Compound  Space group  System  experimental value  Theory  Remark  Result
In2O3  R-3  -  In2O3 (Ia-3): electronic permittivity = 4.5, refractive index = 1.95 (at 1250 nm)  r2SCAN+D4  -  average electronic part of the relative permittivity 4.252; direction-averaged n(0) 2.062
ZnLiP  P4/nmm, #129  -  -  PBEsol  doubtful  average electronic part of the relative permittivity 10.28; direction-averaged n(0) 3.207
KScO2  P63/mmc  -  -  AK13  -  average electronic part of the relative permittivity 3.506; direction-averaged n(0) 1.873; n_e − n_o -0.191
Ba5SrSe2Te4  C2/m  -  -  PBEsol  -  average electronic part of the relative permittivity 6.031; direction-averaged n(0) 2.456
Ge2O3  P21/c  -  -  BLYP  -  average electronic part of the relative permittivity 5.550; direction-averaged n(0) 2.356
Sr3BaSbBr5  Imm2, #44  -2.4% biaxial strain in the (010) plane  -  r2SCAN+D4  -  average electronic part of the relative permittivity 3.946; direction-averaged n(0) 1.986
NbTaSr2F14  Pm, #6  -  -  r2SCAN  -  average electronic part of the relative permittivity 2.434; direction-averaged n(0) 1.560
KRbLaYTe4  P2/m  -  -  PBEsol  -  average electronic part of the relative permittivity 6.579; direction-averaged n(0) 2.565
Cd2ZnBe3S4Se2  P1, #1  -  -  PBEsol  -  average electronic part of the relative permittivity 6.331; direction-averaged n(0) 2.516
IrCuGeS4  Imma, #74  -  -  PBEsol  doubtful  average electronic part of the relative permittivity 13.25; direction-averaged lattice contribution to the thermal conductivity at room temperature 15.44 W/(m K); isotropic average of the lattice thermal conductivity tensor at room temperature in the absence of isotopic disorder 15.68 W/(m K); direction-averaged n(0) 3.640
Mg2Cd3S2Te3  Imm2  -  -  PBEsol  doubtful  average electronic part of the relative permittivity 6.729; direction-averaged n(0) 2.594
In4SiGe3O14  R-3m, #166  -  -  PBEsol  -  average electronic part of the relative permittivity 4.702; direction-averaged n(0) 2.168; n_e − n_o 0.022
In2Sr2O5  P4/mmm, #123  -  -  PBEsol  doubtful  average electronic part of the relative permittivity 4.890; direction-averaged n(0) 2.211
In2MgS4  I-4, #82  -  -  r2SCAN+D3(BJ)  -  average electronic part of the relative permittivity 4.848; direction-averaged n(0) 2.202; n_e − n_o 0.051
HgNaSe  C2/m, #12  -  -  PBEsol  doubtful  average electronic part of the relative permittivity 6.984; direction-averaged n(0) 2.643
Bi4O7  P-1, #2  -1% biaxial strain in the (001) plane  -  PBEsol  doubtful  average electronic part of the relative permittivity 7.165; direction-averaged n(0) 2.677
PbZnHg2S4  I-42m  -  -  PBEsol  doubtful  average electronic part of the relative permittivity 8.198; direction-averaged n(0) 2.863
SrClBr  R-3m, #166  +1% biaxial strain in the (11-20) plane  -  r2SCAN+D3(BJ)-ATM  -  average electronic part of the relative permittivity 2.917; direction-averaged n(0) 1.708
ThCs2Cl4IBr  Cm, #8  -  -  r2SCAN  -  average electronic part of the relative permittivity 2.869; direction-averaged n(0) 1.694
ScBr3  Pm-3m, #221  -  -  EV93  -  average electronic part of the relative permittivity 4.090; direction-averaged n(0) 2.022; n_e − n_o 0.000
Pb2Hg3Cs2S8  P-1, #2  -  -  PBEsol  doubtful  average electronic part of the relative permittivity 7.464; direction-averaged n(0) 2.732
Sn2ZrN4  R3m, #160  -  -  PBEsol  doubtful  average electronic part of the relative permittivity 8.500; direction-averaged lattice contribution to the thermal conductivity at room temperature 17.08 W/(m K); κ_lat ⊥ c at room temperature 17.17 W/(m K); κ_L along the c axis at room temperature 16.89 W/(m K); isotropic average of the lattice thermal conductivity tensor at room temperature in the absence of isotopic disorder 17.45 W/(m K); direction-averaged n(0) 2.915
BaAlGaO4  Cc  -  -  r2SCAN  -  average electronic part of the relative permittivity 3.020; direction-averaged n(0) 1.738
Cd2Ca3SrO6  C2, #5  -  -  PBEsol  -  average electronic part of the relative permittivity 4.568; direction-averaged n(0) 2.137
YGaF6  Fm-3m  -  -  PBEsol  -  average electronic part of the relative permittivity 2.060; direction-averaged n(0) 1.435; n_e − n_o 0.000
SrAlSiO4F  C2/c  -  -  PBEsol  -  average electronic part of the relative permittivity 2.978; direction-averaged n(0) 1.726
Ga3Pt2PdZr3Li3  Imm2, #44  -  -  r2SCAN  doubtful  average electronic part of the relative permittivity 17.29; direction-averaged n(0) 4.158
B6SbP5  P31m, #157  -  -  PBEsol  doubtful  average electronic part of the relative permittivity 9.981; direction-averaged n(0) 3.159
BiAsTa2O8  P-1, #2  -  -  r2SCAN  -  average electronic part of the relative permittivity 4.987; direction-averaged n(0) 2.233
ScLaGeO5  C2/c, #15  -  -  r2SCAN+D3(BJ)-ATM  -  average electronic part of the relative permittivity 3.859; direction-averaged n(0) 1.964
Ga2Al2P3As  Fmm2  -  -  PBEsol  -  average electronic part of the relative permittivity 9.893; direction-averaged n(0) 3.145
HfSr2S4  Pbam, #55  -1% uniaxial strain along [010]  -  PBEsol  doubtful  average electronic part of the relative permittivity 6.299; direction-averaged n(0) 2.510